Calculated properties

Ga2Au3Pd3Sr2 (No. 12) / DFT (PBEsol) (remark: doubtful: the cell and its end members may not have kept one structure) / energy of mixing from SrAu3Ga and SrPd3Ga in the P4/nmm structure -26.02 meV/atom